* TiBrCl3 in P1, triclinic: r²SCAN+D3(BJ) calculated density 3.020 g/cc, average nearest-neighbor distance ⟨dNN⟩ 2.286 Å, unit cell dimension a 6.040 Å, lattice parameter b 6.918 Å, c-axis length 6.919 Å, average Cl nearest-neighbor distance 2.275 Å
* VSnSe4 in P2/m, sheet, 1 layer: PBE+D3(BJ) DOS near EF (about ±0.2 eV) 0.505 states/eV per atom, spin polarisation of the electronic states near the Fermi level 62.55 %, maximum local spin moment 1.044 μ_B
* SiGe in Pmma, orthorhombic, indium-on-silicon substitution, 1 in every 16 substituted: PET-OMAD-S (machine-learned potential) energy of substitution 0.74 eV
* WRuO4 in Cmmm, orthorhombic, (010) surface plane, 13.7 Å thick film: vdW-DF-C09 DOS near EF (about ±0.2 eV) 0.464 states/eV per atom